| compound | space group | theory | calculated bandgap [eV] |
|---|---|---|---|
| V2Mn3 | I4/mmm | r²SCAN | 0.0 |
| SrRhO3 | Pnma | r²SCAN | 0.0 |
| BaAgGaF6 | P312 | HSE06 | 4.8 |
| Cd4SF6 | P42/nmc | HSE06 | 3.4 |
| Rb2TcO4 | Pnma | HSE06 | 1.5 |
| KMgP | P4/nmm | GW (G0W0 from r2SCAN) | 2.9 |
| Sr3Ca2(PO4)3F | P1 | r²SCAN | 6.2 |
| Sr2AuAs | Amm2 | r2SCAN+rVV10 | 0.0 |